Simulation summary

According to HSE06, substitutional Se on the As site next to an As-on-Ga antisite defect in gallium monoarsenide (GaAs) (ground-state configuration in each charge state) has a relaxation volume for q = +1, EF at the VBM of 11.5 Å3, a defect relaxation volume in charge state +1 at EF = E_CBM of 30.2 Å3, a biaxial strain coefficient of the formation energy ((001) plane, tensile strain positive) in charge state +1, Fermi energy at the valence-band maximum of -59 meV/%, a strain sensitivity of the defect formation energy under [110] uniaxial tensile stress, signed minimum over orientations (q = +1, Fermi level at VBM) of -76 meV/% and a maximum strain derivative of the defect formation energy over orientations, uniaxial tension along [110], charge state +1, Fermi level at the VBM of 18 meV/%.
At the HSE06 on r²SCAN+rVV10 geometries level, cubic zinc-blende AlN with 12.5% of the cations substituted by Sr and 12.5% by Ti (cell and ions relaxed to zero stress, single Al36Sr6Ti6N48 SQS cell) (remark: not checked against measurements) shows an energy difference from the wurtzite phase, E − E_wurtzite of 66.4 meV per formula unit.
According to r²SCAN on HSE06 geometries, substitutional Mn on the Al site in aluminium nitride (AlN) (charge +2, spin 1, about C3v symmetry, nucleus: N with 1 Mn at 1.81 Å and 3 Al at 1.97 to 1.98 Å, 1.81 Å from the atom with the most spin) has a CQ(¹⁴N) of 1.82 MHz and a local spin population from Voronoi analysis of 0.005 electrons.
At the r²SCAN+rVV10//rev-vdW-DF2 level, cyclo[CH(O)CHCHCHCH]* on Ir(100) (remark: the same calculation in rev-vdW-DF2 missed its lab check) shows a formation energy relative to H2O(g), CH4(g) and H2(g) of 4.32 eV.
At the harmonic transition-state theory on RPBE//rev-vdW-DF2 level, the reaction CH3CH2OH* → CH2CH2OH* + H* on Ru(0001) precovered with 9.8 O per nm² (1.02 nm² cell) shows a log10 of the forward rate constant in s⁻¹ at 200 °C of -0.9, a log10 of the forward rate constant in s⁻¹ at 300 °C of 1.3, a log10 of the forward rate constant in s⁻¹ at 400 °C of 2.9 and a lg(k_rev/s⁻¹) at 300 °C, site-normalised, unit coverages of 11.0.
According to PBE0-D3(BJ)//ωB97X-D3(BJ), the gas-phase dissociative ionization e⁻ + GeCl(NMe2)2 → GeCl(NMe2) + NMe2⁺ (rearranged) + 2 e⁻ (remark: not checked against measurements) has a minimum energy thermochemically required for the reaction at 0 K of 6.81 eV.
According to ωB97M-V//r²SCAN+rVV10, the reaction OH* + NH3 → NH2* + H2O (surface group's replacement) on hydroxylated β-Ga2O3(010) surface (5.8 terminal OH nm⁻², 5.8 bridging OH nm⁻²) (in-plane supercell area 1.37 nm²) (remark: not checked against measurements; the barrier may be largely the molecule's release from another site) has an activation energy from the adsorbed state of 1.19 eV, an ETS relative to separated reactants of 0.05 eV, a reverse activation barrier measured from the adsorbed final state of 0.28 eV and an overall energy barrier including desorption (largest rise from any state to a later one) of 1.47 eV.
According to r²SCAN on HSE06 geometries, substitutional Si on the B site in h-boron nitride (P63/mmc, No. 194) (at the measured lattice, charge 0, spin 1/2, about C3v symmetry, nucleus: N with 3 B at 1.45 Å, 3.08 Å from the atom with the most spin) has a CQ(¹⁴N) of -0.17 MHz and a local spin population from Voronoi analysis of 0.086 electrons.
According to r²SCAN+rVV10 on rescaled rev-vdW-DF2 geometries, subsurface interstitial B under the Ni-terminated δ-Ni2Si(100) surface (axes b < a < c, 1.9 B atoms/nm², most stable site up to 2.15 Å deep) (remark: the same calculation in rev-vdW-DF2 missed its lab check on pure metals) has an energy with respect to surface-adsorbed B of -0.54 eV.
At the PBEsol on rescaled r²SCAN geometries level, a free-standing (110) slab, 1.18 nm thick, of hafnium disilicide (HfSi2) (Cmcm, No. 63) (atomic layers: 20, termination: Si on both faces, as-cut spacing to next Si layer: 0.38 Å) (remark: this method missed its lab check on elements' work functions) shows a Φ of 4.90 eV.
At the r²SCAN+rVV10 level, the reaction Pd(CH3CN)* + 2 Cl* → Pd vacancy + PdCl2(CH3CN)(g) at a top Pd atom (originally bonded to 4 Cl) on α-PdCl2(110) surface (1.55 nm² slab cell) (remark: not checked against measurements; a state may be metastable) shows a desorption energy of the etching product of 3.97 eV.
At the LDA on r²SCAN+rVV10 geometries level, an unsupported 6-cation-layer (001) slab cleaved from ferroelectric o-ZrO2 (Pca21) (c polar, 53 Å² 1×2 cell, 2 × (OH⁻ on the P+ surface, H⁺ on the P− surface), 1 Mg replacing Zr in the outermost cation layer at P−, 1 oxygen vacancy per cell) (remark: not checked against measurements; sensitive to the arrangement of H) shows a change in vacuum-level offset upon doping (positive-polarization face minus negative-polarization face) of -1.02 eV.
According to PBEsol on rescaled r²SCAN geometries, a free-standing (001) slab, 1.17 nm thick, of tantalum monoarsenide (TaAs) (I41md, No. 109) (asymmetric slab of 8 atomic layers, ordered O adlayer (8.4 atoms/nm²) on the Ta-terminated top surface, 300 K, transport along the higher-conductivity in-plane <100> direction) (remark: not checked against measurements; for the clean film: a lower magnetic state may have been missed) has a ballistic conductance ratio G/G_clean (same crystallographic direction) of 0.872.
At the harmonic transition-state theory on rev-vdW-DF2 level, the reaction Si3H8* → SiH3SiH2SiH2* + H* on Si-terminated CoSi2(111) precovered with 6.3 CH2CHCH2 per nm² (1.12 nm² cell) (remark: this method missed its lab check on clean surfaces' barriers; the barrier may be too high, as the path starts above the reactants' lowest state; the surface itself rearranges; the layer rearranges into a higher form than its reference, and a lower one may exist; the search may have missed a lower arrangement of the layer; a lower path may have been missed; only an estimate, as no saddle converged) shows a log₁₀ of the reaction probability per gas-surface collision at 300 °C, without blocking by the layer of -14.1.
According to transition-state theory on r²SCAN+rVV10 with PBEsol's prefactor, a single Co atom adsorbed on Rh(111) at a biaxial strain of −3% (remark: not checked against measurements; the slab's magnetism may be an artefact) has a hopping rate per path in the easiest direction at 25 °C of 3.1e+10 s⁻¹ and a hopping rate per path in the easiest direction at 100 °C of 7.5e+10 s⁻¹.
At the r²SCAN+rVV10 level, a shorted capacitor of tetragonal (P42/nmc) Hf0.5Zr0.5O2 (100) between O-ended RuO2(100) electrodes (8 cation planes thick, ordered alloy, clamped to the polar phase's lattice, pseudocubic indices, fourfold axis in the plane along the polar phase's long axis, rutile RuO2 strained to fit the film, abrupt single-domain model, at the narrower of its two interfaces) (remark: not checked against measurements; an electrode reconstructed; the film reconstructed here) shows a density of atomic contacts across the interface between film-side Hf and electrode-side O of 3.8 per nm², a shortest Hf(film)–O(electrode) distance of 2.08 Å, an average contact length d_avg from hafnium in the film to oxygen in the electrode of 2.21 Å, a density of atomic contacts across the interface between film-side Zr and electrode-side Ru of 6.3 per nm², a shortest Zr(film)–Ru(electrode) distance of 2.87 Å and an average contact length d_avg from zirconium in the film to ruthenium in the electrode of 3.18 Å.